hydroxylated monoclinic HfO2(-111) surface with 2.3 terminal and 2.3 bridging OH groups per nm², reaction O-H* + Ru(EtCp)2 → O-Ru(EtCp)* + EtCpH (Ru(EtCp)2 = bis(ethylcyclopentadienyl)ruthenium) at a full inhibitor layer of aniline (bound by aniline + OH* → C6H6N* + H2O; 4.6 per nm²), less one molecule per cell,, 1.31 nm² slab cell, gas phase at 10 Pa by transition-state theory on rev-vdW-DF2//r2SCAN+rVV10 (remark: not checked against measurements; from a constrained structure, not a true saddle; with estimated vibrations) => Arrhenius activation energy of the surface reaction starting from the adsorbed state at 250 °C 6.37 eV, decadic logarithm of the rate coefficient in s⁻¹ for reaction out of the adsorbed state at 250 °C -48.2, log10 of the reactive sticking probability at 250 °C -60.7
bare TiN(100), H2 adsorbed on a full inhibitor layer of 1-hexyne (bound by BuCCH → C6H9* + ½ H2; 5.6 per nm²), 1.78 nm² cell by rev-vdW-DF2//r2SCAN+rVV10 (remark: r2SCAN+rVV10 missed its lab check on layers' densities and losses) => molecular adsorption energy, E(surface + molecule) − E(surface) − E(molecule) -0.29 eV
bare Ru(0001), tricarbonyl(trimethylenemethane)ruthenium adsorbed on a full inhibitor layer of pinacolborane (bound by HBpin → BC6H12O2* + ½ H2; 2.5 per nm²), 1.57 nm² cell by r2SCAN+rVV10 => shortest carbon–hydrogen distance, from the molecule to an inhibitor 2.57 angstrom, h(Ru) of the precursor above the uppermost heavy atom of the unperturbed layer 2.5 angstrom, net QTAIM (Bader) charge of the adsorbed species -0.02 e
a-SiO2 with an OH site density of 4.1 sites/nm², reaction O-H* + Ru(EtCp)2 → O-Ru(EtCp)* + EtCpH (Ru(EtCp)2 = bis(ethylcyclopentadienyl)ruthenium) at a full inhibitor layer of phenylphosphonic acid (bound by PhPO3H2 + OH* → PC6H6O3* + H2O; 3.4 per nm²), less one molecule per cell,, slab cell with a surface area of 1.45 nm² by r2SCAN+rVV10 (remark: not checked against measurements; from a constrained structure, not a true saddle; one patch of a glass that a learned potential made; the slab has a lower form) => apparent activation energy relative to the separated reactants 1.59 eV, activation energy Ea referenced to the adsorbed state 2.43 eV
W(110), with half a layer of O in threefold hollows (2×1), reaction [C4H9S]* + Hf(NMe2)4 → NMe2* + [C4H9S]Hf(NMe2)3 (Hf(NMe2)4 = tetrakis(dimethylamido)hafnium) at a full inhibitor layer of butanethiol (bound by BuSH → C4H9S* + ½ H2; 5.3 per nm²), 1.70 nm² cell, gas at 10 Pa by transition-state theory on r2SCAN+rVV10 (remark: not checked against measurements; an inhibitor lifts off the surface, over an unknown barrier; from a constrained structure, not a true saddle; the final products' energy is unknown; with estimated vibrations) => log10 of the net rate per site in s⁻¹ at 150 °C, ignoring competing reactions -74.5, log10 of the net rate per site in s⁻¹ at 250 °C, ignoring competing reactions -61.6, log10 of the net rate per site in s⁻¹ at 350 °C, ignoring competing reactions -52.9